Calculated properties

Calculations on orthorhombic ordered Cd0.5Zn0.5S0.75Se0.25 in #42 with DFT-PBEsol yield a ΔHf of -0.69 eV/atom. Calculations on monoclinic InAgSe2 in #4 with r2SCAN+rVV10 (remark: doubtful: it includes the strain energy of another functional's geometry) yield a ΔHf of -0.46 eV/atom. When InAgSe2 (I-42d) is measured, the formation enthalpy is -241.8 kJ/mol. Calculations on orthorhombic Ga3As2N in #36 with DFT (r2SCAN) yield a ΔHf of -0.40 eV/atom. With DFT-PBEsol, we obtain for SrMg2Zn2 in I4/mmm a ΔHf of -0.16 eV/atom. Calculations on KHSe3 in P-1 with DFT (r2SCAN) yield a ΔHf of -0.45 eV/atom. Calculations on Cu2HfS3 in C2/m with DFT-PBEsol yield a ΔHf of -0.92 eV/atom. With PET-OMat-S (machine-learned potential), we obtain for LaPtSiGe in Amm2 a ΔHf of -0.99 eV/atom. Calculations on orthorhombic PtIrZr2Si2 in #31 with DFT-PBEsol yield a ΔHf of -1.20 eV/atom. Calculations on tetragonal AlPt2Mg in #123 with OFR2 (remark: doubtful: it includes the strain energy of another functional's geometry) yield a ΔHf of -0.96 eV/atom. With hybrid DFT (HSE06), we obtain for orthorhombic Ru2Nb2CN in #74 a ΔHf of -0.56 eV/atom. Calculations on tetragonal CrInCs2I5Cl in #107 with DFT (r2SCAN) (remark: not the ground state) yield a ΔHf of -1.32 eV/atom. With DFT-PBEsol, we obtain for tetragonal Zn4AuCa5 in #123 a ΔHf of -0.31 eV/atom. Calculations on orthorhombic Ni2V4P3 in #38 with DFT (r2SCAN) yield a ΔHf of -0.83 eV/atom. With DFT (r2SCAN), we obtain for monoclinic Zr2Hf3InN4 in #8 a ΔHf of -1.04 eV/atom. With DFT (r2SCAN), we obtain for tetragonal Co8Rh in #139 (remark: doubtful: it includes the strain energy of another functional's geometry) a ΔHf of 0.00 eV/atom. Calculations on tetragonal PtRh4Ta5 in #123 with r2SCAN+D3(BJ)+SOC (remark: doubtful: it includes the strain energy of another functional's geometry) yield a ΔHf of -0.54 eV/atom. With optB88-vdW, we obtain for a sheet of W2Mo3S6Se4 in Cm (1 layer) (remark: doubtful: it includes the strain energy of another functional's geometry) a ΔHf of -0.79 eV/atom. Calculations on monoclinic ordered GaTe0.5S0.5 in #12 with r2SCAN+D3(BJ) yield a ΔHf of -0.58 eV/atom. With DFT (r2SCAN), we obtain for monoclinic Al3ZnMg2Sb3Te3 in #8 a ΔHf of -0.55 eV/atom. Calculations on orthorhombic Ga4Sr3 in #71 with hybrid DFT (HSE06) (remark: doubtful: it includes the strain energy of another functional's geometry) yield a ΔHf of -0.46 eV/atom. Calculations on orthorhombic ordered HfZr5Al0.5Ga0.5Sb2 in #44 with DFT-PBEsol yield a ΔHf of -0.65 eV/atom. Calculations on Y4Fe4InGa in C2/m with DFT (r2SCAN) yield a ΔHf of -0.01 eV/atom. Calculations on orthorhombic Ta2SbO7F in #65 with DFT-PBEsol yield a ΔHf of -2.52 eV/atom. Calculations on tetragonal Al5Ir4Nb in #123 with rev-vdW-DF2 (remark: doubtful: it includes the strain energy of another functional's geometry) yield a ΔHf of -0.75 eV/atom. Calculations on monoclinic CrSb3Se4S4 in #12 with mBEEF (remark: doubtful: it includes the strain energy of another functional's geometry) yield a ΔHf of -0.27 eV/atom. Calculations on monoclinic Ga4Mg2Ca3 in #12 with DFT-PBEsol yield a ΔHf of -0.38 eV/atom. Calculations on Zr3Pt2NiGe3 in Imm2 with hybrid DFT (HSE06) yield a ΔHf of -1.09 eV/atom. Calculations on triclinic Cu4P4As7N in #1 with PET-MAD-S 1.6 (machine-learned potential) yield a ΔHf of 0.08 eV/atom. Calculations on a two-dimensional crystal of rhombohedral SnZnO3 in #160 (1 layer) with SevenNet-0+D3(BJ) (machine-learned potential) yield a ΔHf of -1.44 eV/atom. Calculations on orthorhombic Ru5Ta2W in #42 with hybrid DFT (HSE06) yield a ΔHf of -0.21 eV/atom. Calculations on orthorhombic BaTeS3 in #62 with DFT-PBEsol yield a ΔHf of -0.94 eV/atom. Calculations on rhombohedral Fe3Ge2 in #166 with DFT (r2SCAN) (remark: doubtful) yield a ΔHf of -0.03 eV/atom.